Simulation summary

[DFT (PBEsol)] monoclinic Au4Ag2CdSn2 (space group Cm, no. 8) (remark: doubtful: the cell and its end members may not have kept one structure): Au4Ag2Cd3–Au4Ag2Sn3 mixing energy (C2/m endmembers as reference) = 5.560 meV/atom